Simulation summary

r2SCAN meta-GGA predicts that Au4La2O2Ti (space group No. 139) has a largest atomic magnetic moment of 0.61 μ_B, a net magnetization of 0.00 T, an absolute DOS spin polarization at E_F of 0.00 % and an E(lowest non-FM order) − E(FM) of -10 meV per magnetic atom.
r2SCAN meta-GGA gives the (001) surface of Ag2CrCO2F6 (space group P-1) (another cut) a surface formation energy of 0.08 J m-2.
r2SCANh gives CaCrSb (space group No. 129) a largest atomic magnetic moment of 3.98 μ_B and a net magnetization of 0.00 T.
HSE06 hybrid DFT predicts that O17P8 (space group No. 11) has a theoretical direct band gap of 6.22 eV.
HSE06 hybrid DFT predicts that scandium dihydrogen phosphate (Sc(H2PO4)3) (space group No. 161) has a theoretical direct band gap of 7.62 eV.
HSE06 hybrid DFT predicts that Mg6O8Tc (space group No. 225) has a theoretical bandgap energy of 3.51 eV.
r2SCAN, with a whole hole gives Fe5NaO8 (space group No. 212) (element: O, hole: whole) a first inflection point of the O K-edge with a full core hole of 529.5 eV, a position of the first O K-edge XANES peak (full core hole) of 531.8 eV, a cross-section σ at the first oxygen K-edge NEXAFS peak with a full 1s hole of 0.685 Mb and an O K-edge XANES main peak position with a full core hole of 540.5 eV.
r2SCAN meta-GGA predicts that a (106) slab of Al6CuFe2Pd3 (space group No. 123) has a surface formation energy of 1.55 J m-2.
HSE06 hybrid DFT gives AsBaFMg (space group No. 186) a theoretical bandgap energy of 2.40 eV.
r2SCAN meta-GGA predicts that OSrTi (space group No. 12) has an atomic volume of 17.3 Å^3/atom.
r2SCAN meta-GGA predicts that CaCdO3TeV (space group No. 4) has an atomic volume of 20.5 Å^3/atom.
r2SCAN meta-GGA predicts that N4TaTbTi (space group No. 129) (remark: 4f moments left out) has a magnetic moment of 0.00 Bohr magnetons per atom.